r2SCAN+rVV10 run on CsScP2Se2S5 (C2, #5) finished: electron density of states mass = 1.1 m_e, effective density of conduction states at 300 K = 3e+19 per cm³, distance to the next conduction band = 0.42 eV, hole mass = 1.8 m_e, hole density of states mass = 1.5 m_e, effective density of valence states at 300 K = 4.7e+19 per cm³
r2SCAN+rVV10 run on YH2Br (R-3m, #166) finished: electron density of states mass = 2.7 m_e, effective density of conduction states at 300 K = 1.1e+20 per cm³, distance to the next conduction band = 0.35 eV, hole mass = 0.29 m_e, hole density of states mass = 0.70 m_e, effective density of valence states at 300 K = 1.5e+19 per cm³